Calculated properties

When the reaction La-O-H* + ZnEt2 → La-O-ZnEt* + C2H6 (next cycle's ligand exchange; following O-H* + LaCp3 → O-La(C5H5)2* + CpH and then O-La(C5H5)2* + H2O → O-La(C5H5)(OH)* + CpH and then O-La(C5H5)(OH)* + H2O → O-La(OH)2* + CpH; the grafted La is bonded to two O and two OH of the surface) on (101) face of α-cristobalite (SiO2) bearing 4.9 single silanols (≡Si–OH) per square nanometre (1.63 nm² supercell) is calculated with r2SCAN+rVV10 (remark: other bonds change too; the starting surface has a lower form), the ZPE correction to the activation energy relative to the adsorbed state is -0.13 eV.
We ran r2SCAN+rVV10 on the reaction SiH3* → SiH2* + H* (further dissociation; following SiH3(NiPr2) → SiH3* + NiPr2*; the grafted Si is bonded to one Ge of the surface) on bare Ge(100), with buckled dimers (p(2×2)) (1.28 nm² cell) (remark: a structure isn't fully relaxed) and found that its ΔZPE‡ is -0.12 eV.
We ran r2SCAN+rVV10 on the reaction SbCl3(g) → SbCl2* + Cl* (dissociative adsorption; SbCl2 goes to the Si rest atom and Cl to the Si adatom) at an adatom and the nearest rest atom (bare Si and bare Si) on clean Si(111)-2×2 adatom surface (1.54 nm² surface cell) and found that its ZPE correction to the activation barrier, relative to the adsorbed state is -0.01 eV, its zero-point vibrational contribution to the energy of the activated complex, relative to the separated reactants is 0.00 eV and its ZPE correction to the adsorption energy of the unreacted adsorbed state is 0.02 eV.
When the reaction O-H* + SiHMe(OEt)2 → O-SiHMe(OEt)* + EtOH (first ligand exchange) on hydroxylated α-Al2O3(0001) with 15.3 bridging OH per nm² (1.37 nm² supercell) is calculated with r2SCAN+rVV10, the ZPE correction to the activation energy relative to the adsorbed state is -0.12 eV, the zero-point correction to ETS − E(separated reactants) is -0.10 eV, the ZPE correction to the pre-reaction adsorption energy is 0.01 eV and the vibrational zero-point energy of the separated products relative to the separated reactants is 0.00 eV.